DFT results

At the DFT-r2SCAN level, InMgBi (#129) shows a theoretical density of 6.712 g cm⁻³, an average nearest-neighbor distance ⟨d_NN⟩ of 3.076 Å, an a-axis lattice constant of 4.921 Å, a unit cell dimension c of 7.112 Å and a ⟨d⟩ from the In site to its 9 NNs of 3.366 Å.

According to DFT-PBEsol, Ge (germanium) (-0.75% biaxial strain parallel to (001)) has a theoretical density of 5.339 g cm⁻³, an average nearest-neighbor distance ⟨d_NN⟩ of 2.448 Å, a shortest Ge–X distance (X in the first shell) of 2.448 Å, a first-shell Ge bond distance (max.) of 2.448 Å and a lattice strain perpendicular to the (001) planes of 0.569 %. As measured, unstrained Ge (fcc, Fd-3m) has a density of 5.32 g/cm³ (293 K).

At the DFT-PBEsol level, ScAlN2 (#160) shows a theoretical density of 3.359 g cm⁻³, an average nearest-neighbor distance ⟨d_NN⟩ of 1.948 Å, an a-axis lattice constant of 3.250 Å, a unit cell dimension c of 16.20 Å and a ⟨d⟩ from the Sc site to its 4 NNs of 2.058 Å.

According to DFT-PBEsol, YScGaN3 (#156) has a theoretical density of 5.869 g cm⁻³, an average nearest-neighbor distance ⟨d_NN⟩ of 2.237 Å, an a-axis lattice constant of 3.231 Å, a unit cell dimension c of 7.686 Å and a ⟨d⟩ from the Ga site to its 6 NNs of 2.199 Å.